First-principles data

clean Cu(111), reaction Ta(NMe2)5 → Ta(NMe2)4* + NMe2* (Ta(NMe2)5 = pentakis(dimethylamido)tantalum) at a full inhibitor layer of acetylacetone (enol) (bound by Hacac → C5H7O2* + ½ H2; 2.7 per nm²), less one molecule per cell,, surface cell area 1.48 nm² / r2SCAN+rVV10 (remark: an unconfirmed saddle; the inhibitors move aside, over an unknown barrier) / Bader charge of the reacting Cu atom at the transition state 0.10 e / Bader charge of the reacting Ta atom at the transition state 2.46 e / Bader charge of the reacting N atom at the transition state -1.16 e